Computed values

ordered HfTa0.5Nb0.5O4(100) surface (space group Cmm2), slab thickness = 10.2 Å | HSE12s (remark: doubtful: a label or description may not fit the structure that was computed) | density of states within about 0.2 eV of the Fermi level: 0.192 states/eV per atom
PtPdSe2O6 (space group P-1) | PBEsol+DMFT | largest lasting moment of a d shell in the paramagnet: 0.000 μB | largest instantaneous moment of a d shell: 0.799 μB
NiYP2(100) surface (space group I-4m2), slab thickness = 9.4 Å | OFR2 | work function: 3.87 eV
RhCaSiN (space group P4/nmm), neutral antisite nitrogen on the silicon sublattice (N_Si), 32-atom supercell | r2SCAN meta-GGA | density of states within about 0.4 eV of the Fermi level: 0.164 states/eV per atom
ZnCuTi6 (space group P4/mmm), neutral antisite titanium on the copper sublattice (Ti_Cu), 32-atom supercell, referenced to the pure elements | DFT-LDA (remark: doubtful: it includes the strain energy of another functional's geometry) | formation energy: 0.15 eV
Sn2Pb3S3TeSe (space group Cm) | GGA-PBEsol | energy of mixing from Pb3Sn2S3Se2 and Pb3Sn2S3Te2 in the R3m structure: 5.448 meV/atom
ordered Ga0.875Al0.125Te0.5Se0.5 (space group P3m1), germanium at the gallium position (Ge_Ga) (site 5 of 7), 1/21 substitution | rVV10 (remark: doubtful) | net spin moment of the cell: 0.305 μB | largest spin moment on one atom: 0.037 μB
MgSrGe3 (space group Cmcm) | HSE06 hybrid DFT | density of states within about 0.2 eV of the Fermi level: 0.272 states/eV per atom
Zn3AgBa2 (space group Fmmm), cadmium at the silver position (Cd_Ag), 1/4 substitution | r2SCAN+SOC (remark: doubtful: it includes the strain energy of another functional's geometry) | substitution energy: -0.05 eV
Pt2ScY (space group Fm-3m) | GGA-PBEsol | density of states within about 0.4 eV of the Fermi level: 0.609 states/eV per atom
FeCo3B4 (space group Pm) | PET-OMat-S (machine-learned potential) | shear modulus (Hill average): 144.7 GPa | Young's modulus (Hill average): 372.4 GPa | Poisson's ratio (Hill average): 0.287
CuCsSe (space group Cmcm) | r2SCAN meta-GGA | computed band gap: 1.82 eV
BiSn3In(001) surface (space group P2_1/m), slab thickness = 8.7 Å | GGA-PBEsol | surface energy: 0.44 J/m2
Nb2CSe2 (space group P-3m1), neutral vacant niobium site (Va_Nb), 35-atom supercell | r2SCAN+rVV10 | mean outward shift of the defect site's first shell of neighbours: 0.091 Å | largest shift of a host atom: 0.143 Å
Sr3SeTe2 (space group P-3m1) | HSE06 hybrid DFT (remark: doubtful) | electron effective mass: 0.36 m_e
Ba4SbBr5 (space group C2/m), (010) surface, 7.4 Å film | HSE06 hybrid DFT | computed smallest direct gap: 1.390 eV
Pt3YAs(100) surface (space group I4mm), slab thickness = 4.0 Å | r2SCAN meta-GGA | work function: 3.95 eV
MgZn2O3 (space group P21/m), Li substituting for Zn (site 2 of 2), 1 in 8 | r2SCAN meta-GGA | lattice constant a: 5.163 Å | lattice constant b: 2.997 Å | lattice constant c: 7.329 Å | mean distance from the doped site to its 6 nearest neighbours: 2.148 Å | change in volume per atom: -1.607 %
Ta2WTi2C5 (space group R-3m), neutral vacant titanium site (Va_Ti), 40-atom supercell | rMS-RPBEl | density of states within about 0.4 eV of the Fermi level: 0.300 states/eV per atom
WNb2CN2(11-20) surface (space group P-6m2), slab thickness = 7.3 Å | r2SCAN+SOC | density of states within about 0.2 eV of the Fermi level: 0.500 states/eV per atom
HgAlBSnO6 (space group R3) | HSE06 hybrid DFT | computed band gap: 2.97 eV
AlPt6Y2(001) surface (space group C2/m), slab thickness = 12.0 Å | r2SCAN+SOC (remark: doubtful: it includes the strain energy of another functional's geometry) | surface energy: 0.96 J/m2
VPd2Au (space group R3m) | HSE06 hybrid DFT (remark: doubtful: it includes the strain energy of another functional's geometry) | formation energy: -0.16 eV/atom
ordered Hf0.5Ti0.5S0.5Se1.5, two-dimensional crystal | HSE06 hybrid DFT | electron affinity: 5.20 eV